{"compound": "IrIn2", "space_group": "C2/m, #12", "method": "r2SCAN", "minimum optical phonon frequency ω_min at the Γ point (imaginary modes negative) [1/cm]": 80.56}
{"compound": "CdSnPAs", "space_group": "R3m", "method": "PET-OMAD-S (machine-learned potential)", "remark": "without LO-TO splitting", "ω_max(Γ) [1/cm]": 323}
{"compound": "Na2AcLuSe4", "space_group": "P2/m, #10", "method": "MN15", "remark": "doubtful: the cell isn't fully relaxed", "average volume per atom [A^3/atom]": 27.3}
{"compound": "Nb6Mo4CoRu", "space_group": "I4/mmm, #139", "method": "PBEsol", "mixing energy relative to Nb3Mo2Co and Nb3Mo2Ru in the P4/mmm structure [meV atom⁻¹]": 8.960, "polycrystalline Poisson's ratio ν (Hill average)": 0.360, "longitudinal sound velocity vl (polycrystalline) [km/s]": 5.767, "polycrystalline transverse sound velocity [km/s]": 2.695, "elastic-constant Debye temperature TD [K]": 359.7}
{"compound": "Cs2GaCl5", "space_group": "I4mm, #107", "method": "HLE16", "me* [m_0]": 1.26}
{"compound": "K2Y2Se3S", "space_group": "Cm, #8", "method": "r2SCAN", "ΔEf [eV atom⁻¹]": -2.06}
{"compound": "HfZr2TiO8", "space_group": "Cmm2", "method": "HSE06", "ΔEf [eV atom⁻¹]": -3.45}
{"compound": "Sc3RhAl3Sn2", "space_group": "P-62m", "method": "r²SCAN+D3(BJ)", "N(E) within ~0.2 eV of EF [states/eV per atom]": 0.312}
{"compound": "BaCd2O3", "space_group": "P-3m1, #164", "method": "LAK", "me* [m_0]": 0.27}
{"compound": "BaZnO2", "space_group": "P3121", "system": "-3.6% uniaxial strain along [0001], other dimensions held", "method": "DD-r²SCANH", "theoretical E_gap [eV]": 5.25}
{"compound": "Cs4PI", "space_group": "R-3m", "method": "TASK", "me* [m_0]": 0.41}
{"compound": "Cd4SbAsI2", "space_group": "I-4", "method": "PET-OMat-S (machine-learned potential)", "remark": "without LO-TO splitting", "ω_max(Γ) [1/cm]": 218}